Computed values

hybrid DFT (HSE06) run on SnPt2S2Te2Se2, sheet (remark: doubtful: it includes the strain energy of another functional's geometry) finished: mixing enthalpy ΔH_mix with respect to SnPt₂S₂Se₄ and SnPt₂S₂Te₄ in the same 2D structure = 3.451 meV atom⁻¹